[rev-vdW-DF2] α-cristobalite SiO2(101) surface with 4.9 single silanol groups per nm², band of the Si-O stretch of OH bonded to Si (mixed with the motion of the slab's own bonds; bend of OH bonded to Si; the higher in wavenumber of 2 such; 4 modes per cell) at the reacting site before the step Ga-O-H* + HfCl4 → Ga-O-HfCl3* + HCl (earlier: GaMe3 binds at O-H and loses Me as CH4, then H2O replaces the grafted group's Me with OH, releasing CH4 (twice)), 1.6 nm² per periodic cell (remark: not checked against measurements): IIR per cell (E ⊥ surface) = 42 km/mol